Simulation summary

DFT (r2SCAN) predicts that a Ga atom (with a share of the trapped electrons; neighbours O at 1.90, 1.92 and 1.93 Å; nearest metal Ga at 2.57 Å; 1.55 Å from the defect) at an O vacancy (charge 0; the missing O was bonded to 2 Ga and 1 Zn; nearest metals Ga at 1.5 Å, Ga at 1.8 Å, Zn at 2.7 Å, Ga at 3.4 Å and Zn at 3.5 Å) in amorphous InGaZnO_x (In/Ga/Zn molar ratio 1/3/2) (remark: a learned potential made the glass) has a gain of s electrons in the atom's sphere (relative to the same atom without the defect) of 0.07.
optB88-vdW//rev-vdW-DF2 predicts that the reaction CH3CH2OH* + Cl* → CH3CH2O* + HCl* on Ru(0001) (remark: the same calculation in rev-vdW-DF2 missed its lab check) has an activation barrier from the separately adsorbed reactants of 1.77 eV.
r2SCAN-D4/SMD//B3LYP-D4 gives the aqueous cleavage of the Ge-Ge bond of GeF3-GeH3 (a cluster model of germanium) by OH⁻ (3 further explicit waters, etchant at 1 mol/L, associative path) (remark: this method missed its lab check; no saddle was found, so a constrained structure stands in for it) a Gibbs energy of the first transition state relative to the separated reactants (Ge-O forms and H transfer, 25 °C) of 33.6 kJ/mol.
LAK on r2SCAN geometries predicts that an O atom (bonded to 1 In, 1 Ga and 1 Zn at 1.82 to 2.19 Å) in amorphous In-Ga-Zn oxide (In:Ga:Zn = 1:1:4) (defect-free, quenched sample 2) (remark: such values missed their lab check; a learned potential made the glass; the sign means little, as η is near 1) has a quadrupole coupling C_Q of ¹⁷O of -4.55 MHz.
r2SCAN+rVV10 predicts that an O atom (bonded to H and C) of intact adsorbed HCOOH on p(2×2) asymmetric-dimer reconstruction of clean Si(100) (adsorbed at an areal density of 0.85/nm²) (remark: at best metastable, as a reacted form is lower) has a bond length O-H of 0.97 Å, a bond length O-C of 1.38 Å and a height above the adsorbate-free surface's top heavy atom of 2.3 Å.
RPBE-D3//r2SCAN+rVV10 gives CH4 adsorbed on a free monolayer of MoS2, with one top S in 16 missing (coverage 0.72 per nm², intact) (remark: not checked against measurements) an adsorption energy (negative if bound) of -0.20 eV.
hybrid DFT (HSE06) predicts that H on O's site in a stack of amorphous HfO2 between TaN(001) electrodes (1.7 Å from the electrode's outer plane at interface 1, at a site bonded to 3 Hf + 1 Ta, 8.0×10¹³ per cm²) (remark: one site in one model) has a number of Bader electrons that the electrode gains from the defect of 0.52 and a Bader charge of the H atom of -0.64 e.
LAK on r2SCAN geometries gives an O atom (bonded to 3 In and 1 Zn at 2.04 to 2.14 Å) in amorphous In-Zn mixed oxide with a molar In-to-Zn ratio of 1:3 (melt-quench model no. 1, without defects) (remark: such values missed their lab check; a learned potential made the glass) a quadrupole coupling C_Q of ¹⁷O of -1.66 MHz.
scalar-relativistic Hartree-Fock predicts that a free pair of neutral arsenic and silver atoms (head-on approach along the lowest potential curve found, at the stated c.m. energy) (remark: not checked against measurements) has a distance of closest approach (at 1000 eV) of 0.639 Å and a distance of closest approach (at 3000 eV) of 0.4603 Å.
DFT (r2SCAN) gives wurtzite Al0.67Sc0.33N with Y on 8.33% of the cation sites ((0001) film at +2% biaxial strain, one quasi-random Al28Sc16Y4N48 cell) (remark: not checked against measurements) a lattice constant a of 3.395 Å and a lattice constant c of 4.900 Å.
harmonic transition-state theory on r2SCAN+rVV10//rev-vdW-DF2 predicts that the bond-breaking step that turns adsorbed CH₃CH(CH₂)CH₃ into adsorbed CH₃CH(CH₂)CH₂ plus hydrogen adatom on Al/Ir-terminated IrAl(110) (remark: the same calculation in rev-vdW-DF2 missed its lab check on barriers) has a log10 of the forward rate constant in s⁻¹ (200 °C) of 9.0, a log10 of the forward rate constant in s⁻¹ (300 °C) of 9.5, a log10 of the forward rate constant in s⁻¹ (400 °C) of 10.0 and a log10 of the backward rate constant in s⁻¹ (300 °C, per site at unit coverages) of 6.0.
r2SCAN+rVV10 with PBEsol's Born charges and ε∞ gives Si-doped anatase TiO₂ (4 Si replacing Ti per 8 f.u.) (single quasirandom P2221 supercell at zero stress, a ≤ b along the ideal anatase axes, single-domain state at 0 K with strain held fixed) (remark: this method missed its lab check) a permittivity between fields of ±1 MV/cm (along b) of 21.9, a polarization induced by 1 MV/cm (along b) of 1.85 μC/cm² and an energy density stored at 1 MV/cm (along b) of 0.92 J/cm³.